Simulation summary

Formula, Symmetry, Method, V/N [Å³ per atom]
Zn2AuMg6, "P-3m1, trigonal", DFT-r2SCAN, 18.9
Mo6ZnSi, Pm-3, DFT-r2SCAN, 14.7